Q: What does PBEsol give for Ba₂NbTiO₆ (P4/mmm)?
A: The D_calc is 6.457 g/cc, the average nearest-neighbor distance is 2.174 angstrom, the lattice constant a is 4.038 angstrom, the unit cell dimension c is 8.066 angstrom and the average distance between Ba and its 12 nearest neighbours is 2.855 angstrom.

Q: What does AM05 give for LaThAg₄ (P6/mmm) (1 + 1 superlattice)?
A: The near-Fermi-level density of states (DOS, window half-width ≈ 0.4 eV) is 0.764 states/eV per atom.

Q: What does PET-OMat-S (machine-learned potential) give for AgPb (P4/mmm) (3 + 3 superlattice) (remark: doubtful: it relaxed to a cell whose proportions differ from the given one's by over 8%)?
A: The volume per atom is 24.7 A^3/atom.

Task: estimate the PBEsol result for MnSnNP (P3m1).
Answer: theoretical band gap Eg 0.00 eV

Q: What does SevenNet-0 (machine-learned potential) give for TiNbRu4Al2 (P4/mmm) (1 + 1 superlattice)?
A: The volume per atom is 14.5 A^3/atom.

Task: estimate the r2SCAN result for ordered Hf₀.₂₅Zr₀.₂₅Ti₀.₅N (P2/m) (2 + 2 superlattice).
Answer: volume per atom 10.8 A^3/atom

Q: What does SevenNet-0 (machine-learned potential) give for TaTiRu₂Rh₂Co₂ (Pmmm) (1 + 1 superlattice)?
A: The G_VRH is 54.77 GPa, the Young's modulus E in the Hill approximation is 152.5 GPa, the ν (Hill average) is 0.392, the isotropic aggregate VP is 5.205 km/s, the polycrystalline transverse sound velocity is 2.192 km/s and the Debye characteristic temperature from elastic data is 308.1 K.

Q: What does PBE+D4 give for a two-dimensional crystal of InSe (two layers, turned 180°, Se over a hollow)?
A: The E_vac − E_CBM is 4.62 eV.

Q: What does PBE+D3(BJ) give for a two-dimensional crystal of TaS₂ (two layers, parallel, S over S)?
A: The near-Fermi-level density of states (DOS, window half-width ≈ 0.2 eV) is 0.751 states/eV per atom and the interlayer binding energy Eb of the two sheets is 0.363 J m⁻².

Q: What does LDA give for PdTeSe (P3m1)?
A: The theoretical band gap Eg is 0.00 eV.

Task: estimate the PBE result for CdSeO₄ (Cmcm).
Answer: theoretical band gap Eg 1.68 eV

Q: What does r2SCAN give for a two-dimensional crystal of VS₂?
A: The IP is 6.25 eV.